Simulation summary

Within r2SCAN meta-GGA, an O atom (bonded to 3 Zn; 3.92 Å from the defect) at interstitial H (charge -1; as a hydroxyl; nearest metals Zn at 2.4 Å, Ga at 2.6 Å, Zn at 2.6 Å, Ga at 2.7 Å and Zn at 2.8 Å) in a-In–Ga–Zn–O with cation ratio In:Ga:Zn = 1:1:4 (remark: such values missed their lab check; a learned potential made the glass; the structure isn't a minimum in HSE06; it may ionize in a larger cell; metals trap two of the electrons, and in HSE06 such forms are almost never as stable as charge +1; includes a lasting rearrangement of the glass) is found to have an electric quadrupole coupling constant C_Q of the O-17 nucleus of 4.60 MHz and an EFG asymmetry parameter η of 0.66.
Within ωB97M-V//r2SCAN+rVV10, the reaction Ga(acnac)* + Hacnac(g) → Ga(acnac)2* + H* (on O) (acnac = 4-iminopent-2-en-2-olate) at a top Ga atom (originally bonded to 3 O) on clean β-Ga2O3(010) surface (1.37 nm² surface cell) (remark: not checked against measurements; the surface is metastable, as it has a lower form) is found to have a reaction energy ΔE for taking up the ligand of -2.02 eV.
CH3 on F/Ru(0001) at an F precoverage of 11.8 atoms/nm² (surface cell area 1.02 nm²) was studied in optB88-vdW//rev-vdW-DF2 (remark: the same calculation in rev-vdW-DF2 missed its lab check on clean surfaces), where its adsorption energy (negative values indicate binding) equals -1.66 eV and its change in adsorption energy relative to the clean surface (positive = weaker binding) equals 0.68 eV.
Within r2SCAN+rVV10, the reaction SiH3(NiPr2) → SiH3* + NiPr2* (dissociative adsorption) on Si(100)-p(2×2), bare, with buckled dimers (1.18 nm² supercell) (remark: this method missed its lab check on barriers; the path was followed in a higher electronic state) is found to have an energy barrier relative to the adsorbed reactants of 0.27 eV, an energy of the activated complex with the isolated reactants taken as zero of -1.01 eV, a reverse barrier of 1.33 eV and an overall kinetic barrier (largest E_later − E_earlier over all pairs of states) of 0.27 eV.
The recoil ejection of H from the surface of initially bare Mo(110), then modified (added H: 14.3 per nm²) (kick along the outward normal to the H atom, which has 3 H-Mo bonds to the surface and is outermost, 0.84 nm² cell at 0 K) was studied in RPBE on r2SCAN geometries (remark: the same calculation in r2SCAN missed its lab check on differences between elements' cohesive energies), where its unrelaxed removal energy of neutral H (all atoms fixed) equals 2.89 eV.
A Hf atom (bonded to 7 O at 2.04 to 2.50 Å; bonded to the added O; 3.2 Å into the amorphous HfO2 from the electrode's outer plane) at interstitial O (1.4 Å outside the electrode's outer plane) in a stack of W(110)/a-HfO2/W(110) stack with 6.2 extra O atoms per nm² was studied in r2SCAN ΔSCF (remark: atoms' shifts narrowly missed their lab check; one small model of the interface; the stack has a lower, rebuilt form; without the defect, a final state screened by an electron from the metal, up to 1 eV under the poorly screened one; a final state screened by an electron from the metal, up to 1 eV under the poorly screened one; the frozen core made Hf's shifts 21% too large in test molecules), where its Hf 4f core-level shift relative to the same atom in the defect-free structure equals 0.31 eV.
Lanthanum substituting for gold (LaAu) in cubic purple plague (AuAl2) (Fm-3m, cubic) (rich limits from the elemental reference phases or the onset of spontaneous vacancy formation, neglecting secondary compound phases) was studied in RPBE on r2SCAN geometries (remark: not checked against measurements), where its heat of solution of bulk lanthanum at the Au-rich limit equals 3.39 eV and its heat of solution of bulk lanthanum at the Al-rich limit equals 2.14 eV.
Within RPBE on r2SCAN geometries, vacancy-assisted gallium migration in hexagonal tantalum disilicide (TaSi2) (P6222, hexagonal) (substituting for Si, as a complex with a vacant Si site) (remark: not checked against measurements; activation energies built on it missed their lab check) is found to have a migration barrier within the (001) plane of 0.74 eV, an upper limit on the migration energy for diffusion in all three dimensions of 0.86 eV and a maximum saddle-point energy of the dopant-moving jumps, with the lowest dopant–vacancy pair as zero of 0.52 eV.